coherently strained Al$_{0.25}$Ga$_{0.75}$N on GaN(0001), Ga atom (bonded to 3 N at 1.95 to 2.00 Å; 1.9 Å from the defect's centre; 3.5 Å into the GaN from the interface at the Ga face (0001) of GaN) at an N vacancy (charge 0; spin moment 1 μB; 4.2 Å into the GaN from the interface at the Ga face (0001) of GaN) in a stack; PBEsol ΔSCF on HSE06 geometries (remark: atoms' shifts narrowly missed their lab check; one small model of the interface; the alloy is an ordered stand-in); initial-state part of the Ga 2p shift (relative to the mean line inside the GaN without the defect) 0.36 eV; final-state (screening) part of the Ga 2p shift (relative to the mean line inside the GaN without the defect) -0.56 eV